r2SCAN gives F on O's site in amorphous In-Ga-Zn oxide (In:Ga:Zn = 3:1:1) (charge +1, as a fluoride ion, with F bonded to Zn at 2.05 Å, In at 2.18 Å) (remark: a learned potential made the glass) a highest harmonic vibrational frequency of the defect atoms (host fixed) of 362 cm^-1 and a Bader effective charge of that F of -0.80 e. optB88-vdW//rev-vdW-DF2 gives the reaction (MeCp)* → cyclo[C(CH2)CHCHCHCH]* + H* on Al/Sc-terminated Al3Sc(111) (remark: not checked against measurements) a ΔE_rxn (species adsorbed separately) of 0.08 eV. detailed balance with unit sticking on r²SCAN+rVV10//rev-vdW-DF2 gives CH3Cl adsorbed on the N-terminated (10-11) surface of ε-TaN (remark: the same calculation in rev-vdW-DF2 missed its lab check on binding energies) a log₁₀ of the desorption rate coefficient in s⁻¹ at 200 °C of 2.6, a log₁₀ of the desorption rate coefficient in s⁻¹ at 300 °C of 4.7 and a log₁₀ of the desorption rate coefficient in s⁻¹ at 400 °C of 6.2. r2SCAN gives an O atom (bonded to 2 In and 2 Zn; 2.90 Å from the defect) at interstitial H (charge +1; as a hydroxyl; nearest metals Ga at 2.4 Å, In at 2.7 Å, Ga at 2.8 Å, Zn at 2.9 Å and Ga at 2.9 Å) in low-density amorphous InGaZnO4 (5.53 g/cm³) (remark: not checked against measurements; a learned potential made the glass; without the cell's charged background, about 0.2 eV higher per unit of positive charge; with the core hole its sign may differ) an initial-state O 1s core-level shift (CLS) from the mean O binding energy in the defect-free film of -0.45 eV and an initial-state oxygen 1s core-electron binding energy minus that of the same atom without the defect of 0.02 eV. r2SCAN gives an O atom (bonded to 1 Ga and 3 Zn; 3.00 Å from the defect) at an O vacancy holding one H (charge -1; as H on metal; the missing O was bonded to 1 In, 1 Ga and 2 Zn; nearest metals In at 1.7 Å, In at 2.1 Å, Zn at 2.2 Å, Ga at 2.7 Å and Zn at 3.2 Å) in amorphous In-Ga-Zn oxide (In:Ga:Zn = 1:1:2) (remark: such values missed their lab check; a learned potential made the glass; metals trap two of the electrons, and in HSE06 such forms are almost never as stable as charge +1; includes a lasting rearrangement of the glass) a ¹⁷O QCC (C_Q) of 1.98 MHz and a η (EFG) of 0.57. transition-state theory on r²SCAN-D4//PBE0-D3(BJ) predicts that the gas-phase reaction SiHCl3 → SiCl2 + HCl (remark: not checked against measurements) has a log10 of the high-pressure-limit rate constant in s⁻¹ at 200 °C of -15.5, a log10 of the high-pressure-limit rate constant in s⁻¹ at 300 °C of -10.3 and a log10 of the high-pressure-limit rate constant in s⁻¹ at 400 °C of -6.7. r²SCAN with spin–orbit coupling gives BaRh3Pb6 (space group Cmcm) (r2SCAN structure, axes c < a < b) a specific Sharvin conductance, (001) plane of 0.398 ×10¹⁵ S/m², a specific Sharvin conductance, (100) plane of 0.194 ×10¹⁵ S/m², a specific Sharvin conductance, (010) plane of 0.0978 ×10¹⁵ S/m², a specific Sharvin conductance, (110) plane of 0.190 ×10¹⁵ S/m², a specific Sharvin conductance, (101) plane of 0.362 ×10¹⁵ S/m² and a specific Sharvin conductance, (011) plane of 0.393 ×10¹⁵ S/m². PBEsol on HSE06 geometries gives a Mo interstitial (Mo_i) in baddeleyite-type hafnium(IV) oxide (charge -1, spin 1/2, about C1 symmetry, nucleus: Hf with 7 O at 2.03 to 2.26 Å, 3.59 Å from the atom with the most spin) a site spin magnetisation (Voronoi-cell integration) of 0.007 electrons. optB88-vdW//rev-vdW-DF2 predicts that cyclo[CH2CH2CH2CH2CH2CH2]* → cyclo[CH2CH2CH2CH2CH2CH]* + H* on Mo(111) (remark: the same calculation in rev-vdW-DF2 missed its lab check) has an activation barrier relative to the adsorbed reactant of 0.64 eV and a transition-state energy referenced to the vapor-phase reactant of -0.05 eV. LAK on r²SCAN geometries gives an In atom (neighbours O at 2.01, 2.09, 2.17, 2.20 and 2.22 Å; nearest metal Zn at 2.67 Å; 4.36 Å from the defect) at an O vacancy (charge +1; the missing O was bonded to 1 Ga and 3 Zn; nearest metals Ga at 1.7 Å, Zn at 1.7 Å, Zn at 2.2 Å, Zn at 2.6 Å and Zn at 2.9 Å) in a-In–Ga–Zn–O with cation ratio In:Ga:Zn = 1:1:4 (remark: not checked against measurements; a learned potential made the glass; the isotropic part lacks core polarization; this form is never the stable one in HSE06) a ¹¹⁵In hyperfine tensor average (Axx + Ayy + Azz)/3 of 31.1 MHz, a principal value of A(¹¹⁵In) with the smallest magnitude of 29.9 MHz, a ¹¹⁵In HFCC (intermediate-magnitude principal component) of 30.4 MHz and a strongest principal hyperfine coupling to the indium-115 nucleus of 33.0 MHz. rev-vdW-DF2 gives CH2CH adsorbed on Ru(10-11) (remark: this method missed its lab check) an E_f (vs. CH4(g), H2(g)) of 1.10 eV. r²SCAN+rVV10 on rescaled rev-vdW-DF2 geometries predicts that a single S-for-Ir substitution 2.3 Å under the mixed Al–Ir termination of IrAl(110) (S relaxes off the site) (remark: the same calculation in rev-vdW-DF2 missed its lab check on pure metals; metastable, as the impurity lies over 1 eV lower away from the site) has a S_Ir defect formation energy with chemical potentials from gas-phase H2S minus H2 for S and the elemental solid for Ir of 3.05 eV and an E_segr from a like site at 4.4 Å depth to this site (negative if exothermic) of -1.21 eV. optB88-vdW//r²SCAN+rVV10 predicts that the reaction Hf(NMe2)4 → C8H23HfN4* + H* (by C-H scission; Hf(NMe2)4 = tetrakis(dimethylamido)hafnium) at a full inhibitor layer of p-toluidine (bound by toluidine → C7H8N* + ½ H2; 2.0 per nm²) on bare tungsten(110) (1.48 nm² cell) (remark: not checked against measurements; the inhibitors move aside, over an unknown barrier) has an E(adsorbed products) − E(separated reactants) of 0.24 eV. PBEsol gives the band of the Ge-Si stretch of SiH3 bonded to Ge (2 modes per cell) at the reacting site after the step Si2H6(g) → SiH3* + SiH3* (at the two atoms of one dimer (bare Ge and bare Ge)) on otherwise H-covered Si(001)-2×1 (2.4 nm² cell) (remark: the product may have lower forms) a harmonic band position averaged over modes with intensities as weights of 341 cm^-1. HSE06 on r²SCAN+rVV10 geometries predicts that wurtzite ZnO containing 50 at.% magnesium relative to total cations ((0001) film at +1% biaxial strain, one quasi-random Zn24Mg24O48 cell, lowest unconstrained path found for polarization reversal in 48 formula units) (remark: not checked against measurements) has a ferroelectric switching barrier of 48.5 meV per formula unit. r²SCAN+rVV10 gives a freestanding (0001)-oriented α-Al2O3 (corundum structure, R-3c) film 4 cation layers thick (indexed on a 4.8 × 4.8 × 13.0 Å cell, bare) (remark: not checked against measurements) a d_1,2 (cation layers numbered from the surface, mean of both surfaces) of 1.728 Å and a d_2,3 (cation layers numbered from the surface, mean of both surfaces) of 2.298 Å. optB88-vdW//rev-vdW-DF2 gives SiH3F on Ru/Si-terminated RuSi(110) (CsCl prototype) (remark: the same calculation in rev-vdW-DF2 missed its lab check on binding energies; some starts fell apart, so it may be short-lived) a Gibbs adsorption energy within the harmonic approximation at 200 °C and 10 Pa of -0.28 eV, a Gibbs adsorption energy within the harmonic approximation at 300 °C and 10 Pa of -0.03 eV and a Gibbs adsorption energy within the harmonic approximation at 400 °C and 10 Pa of 0.22 eV. HSE06 on r²SCAN geometries gives an O atom (bonded to 1 In and 3 Zn at 1.88 to 2.25 Å) in amorphous indium zinc oxide with an atomic In:Zn ratio of 1:1 (defect-free, quenched sample 4) (remark: such values missed their lab check; a learned potential made the glass) a ¹⁷O QCC (C_Q) of -2.20 MHz. PBEsol predicts that the 16-formula-unit anatase TiO2 cell containing 1 substitutional Ga_Ti and 1 interstitial Li_i (lowest arrangement found, stress-free, space group C2, the ideal anatase cell's axes a ≤ b) (remark: the same calculation in r2SCAN+rVV10 missed its lab check) has a wavenumber of the soft transverse optical phonon polarised along a of 231 cm^-1, a b-axis soft-mode frequency of 231 cm^-1, a soft TO mode frequency for E ∥ c of 316 cm^-1, an a-axis soft-mode contribution normalized to the a-axis ionic dielectric constant of 0.18, a soft-mode fraction of the ionic dielectric constant along b of 0.18 and a Δε_soft/ε_ion along c of 0.24. HSE06 gives oxygen vacancy near the a-Al2O3/a-InGa3Zn2O8 interface (4.0 Å into the amorphous InGa3Zn2O8 from interface 1, at a site bonded to 2 Ga + 1 In, Fermi level at the VBM of amorphous InGa3Zn2O8, against O2 molecules) (remark: one site in one model; a nearby site is lower; a lower state of another sort isn't counted; not converged with the cell's size; a lower structure may be missing; not checked against measurements) a formation energy for a defect charge of +2 of -1.05 eV. LAK on r²SCAN geometries gives a Ga atom (neighbours O at 1.82, 1.83 and 1.87 Å; H at 1.71 Å; nearest metal Ga at 2.82 Å; 1.68 Å from the defect) at an O vacancy holding one H (charge 0; as H on metal; the missing O was bonded to 3 Ga; nearest metals Ga at 1.7 Å, Ga at 1.9 Å, Ga at 2.2 Å, Zn at 3.1 Å and Ga at 3.1 Å) in amorphous gallium zinc oxide with an atomic Ga:Zn ratio of 2:1 (remark: not checked against measurements; a learned potential made the glass; the isotropic part lacks core polarization; this form is never the stable one in HSE06) an isotropic component of the ⁶⁹Ga hyperfine coupling tensor of 31.0 MHz, a smallest-magnitude principal component of the ⁶⁹Ga HFC tensor of 11.0 MHz, a principal value of A(⁶⁹Ga) with the second-largest magnitude of 15.0 MHz and a ⁶⁹Ga hyperfine coupling Azz (largest-magnitude principal value) of 67.0 MHz. r²SCAN+rVV10 gives W(NtBu)2(NMe2)2 adsorbed on α-cristobalite SiO2(101) with 4.9 single silanols per nm² (coverage 0.61 per nm², intact) a surface deformation energy of 0.30 eV, a molecular deformation energy on adsorption of 0.18 eV, an interaction energy (E_int) of the distorted fragments, adsorbate and surface of -1.57 eV and a nonlocal dispersion component of E_ads of -0.59 eV. harmonic transition-state theory on optB88-vdW//rev-vdW-DF2 predicts that the reaction CH3C(CH2)(CH3)N* → CH3C(CH)(CH3)N* + H* on Si-terminated hexagonal MoSi2(10-11) (remark: the same calculation in rev-vdW-DF2 missed its lab check on barriers) has a log10 of the forward rate coefficient in s⁻¹ at 200 °C of 2.5, a log10 of the forward rate coefficient in s⁻¹ at 300 °C of 4.3, a log10 of the forward rate coefficient in s⁻¹ at 400 °C of 5.7 and a log10 of the backward rate constant in site⁻¹ s⁻¹ at 300 °C and unit coverages of 1.8. r²SCAN+rVV10 predicts that Al0.75Sc0.25N (wurtzite), Ca content 8.33% and Ti content 8.33% of cation sites (stress-free, one quasi-random Al28Sc12Ti4Ca4N48 cell) has a volume per cation of 23.69 Å³, an axial ratio c/a of 1.517 and a ⟨u⟩ of 0.3979. PBE0-D3(BJ)//ωB97X-D3(BJ) gives the gas-phase dissociative ionization e⁻ + Ge(OH)(dmap) → Ge(dmap) + OH⁺ + 2 e⁻ (dmap: 1-dimethylamino-2-propoxo) (remark: not checked against measurements) a thermochemical reaction threshold ΔE(0 K) of 17.18 eV. HSE06 on r²SCAN geometries predicts that a Zn atom (bonded to 4 O; 2.90 Å from the defect) at interstitial H (charge +1; as a hydroxyl; nearest metals Zn at 2.5 Å, Zn at 2.5 Å, Zn at 2.5 Å, Zn at 2.6 Å and Zn at 2.7 Å) in amorphous indium zinc oxide with an atomic In:Zn ratio of 1:5 (remark: such values missed their lab check; a learned potential made the glass; the sign means little, as η is near 1) has a C_Q(⁶⁷Zn) of -18.5 MHz. HSE06 (partly with r²SCAN force constants) + T-matrix and Boltzmann transport predicts that a Zn interstitial (Zn_i) in cubic C (carbon) (space group Fd-3m) (charge -1, 1 unpaired electron, no free-carrier scattering) (remark: the same calculation in r2SCAN missed its lab check on dopants that give free carriers; leaves out scattering by the defect's spin or reorientation; from a small supercell, whose images affect the defect strongly) has a κph (T = 300 K, n_def = 1 × 10¹⁷ cm⁻³) of 2580 W/(m K), a lattice thermal conductivity (LTC) with 1 × 10^18 defects/cm^3 at room temperature of 2340 W/(m K), a lattice heat conductivity for 1 × 10¹⁹ defects per cubic centimeter at room temperature of 1460 W/(m K) and a κL at room temperature with 1 × 10²⁰ defects/cm³ of 493 W/(m K). r2SCAN gives a Ga atom (bonded to 4 O; 3.71 Å from the defect) at an O vacancy holding one H (charge +1; as H on metal; the missing O was bonded to 1 Ga and 3 Zn; nearest metals Ga at 1.7 Å, Zn at 2.1 Å, Zn at 2.4 Å, Zn at 2.8 Å and Zn at 3.3 Å) in amorphous In-Ga-Zn oxide (In:Ga:Zn = 1:3:6) (remark: not checked against measurements; a learned potential made the glass; without the cell's charged background, about 0.2 eV higher per unit of positive charge; with the core hole its sign may differ) an initial-state Ga 1s core-level shift (CLS) from the mean Ga binding energy in the defect-free film of 0.58 eV and an initial-state gallium 1s core-electron binding energy minus that of the same atom without the defect of -0.01 eV. r²SCAN+rVV10 gives free-standing 2H-MoTe2 monolayer with Sn at the Mo site (remark: not checked against measurements) a formation energy when neutral (from α-Sn and bcc Mo) of 3.09 eV. ωB97M-V//ωB97X-D3(BJ) gives gaseous ScBr(NH2) (name: amidobromoscandium) (remark: not checked against measurements) an AEA of 1.06 eV. B3LYP-D4/C-PCM gives the fifth transition state in the aqueous cleavage of the Si-N bond of Si(NH2)F2-NHSiH3 (a cluster model of silicon nitride) by HF with H3O⁺ (3 further explicit waters, etchant at 1 mol/L, its parts already together, associative path; at this point: Si-N breaks) a length of the Si–N bond to the leaving group of 3.135 Å and a magnitude of the imaginary vibrational frequency of 109 cm^-1. r²SCAN+rVV10 gives a Cl atom (in Cl3Si; bonded to Si; one of 3 alike) of the adsorbed product of the step N-H* + SiCl4 → N-SiCl3* + HCl on β-Si3N4(0001) with 6.0 NH2 and 6.0 NH per nm² (coverage 0.67 per nm²) (remark: the product may have lower forms) a d(Cl–Si) of 2.05 Å and a height z (z = 0 at the top heavy atom of the adsorbate-free surface) of 2.5 Å.